compound & case & functional & remark & defect formation energy of the additional H, from H₂ at 0 K, without corrections [eV] \\
\hline
wurtzite-phase Al₀.₆₇Sc₀.₃₃N (0001) layer between two grounded Ti-terminated TiN (111) contacts & 8 cation planes thick, ordered alloy with zigzag chains of the rarer cation, rock-salt TiN strained to fit the film, abrupt single-domain model, polarized from bottom to top, with one added H atom in the layer of cation plane 2 from the bottom, one per 55 Å², neutral cell & LDA on r2SCAN+rVV10 geometries & not checked against measurements; the electrode is strained by up to 5.6% & 1.38 \\
TiN/o-Hf₀.₅Zr₀.₅O₂/TiN stack in short circuit ((001)-oriented Pca2_1 film, Ti-terminated (111) electrodes) & 8 cation planes thick, ordered alloy, rock-salt TiN strained to fit the film, abrupt single-domain model, polarization counted from cubic fluorite, polarized from bottom to top, with one added H atom in the top electrode, one per 79 Å², neutral cell & LDA on r2SCAN+rVV10 geometries & not checked against measurements; the film became distorted at an interface & 1.75 \\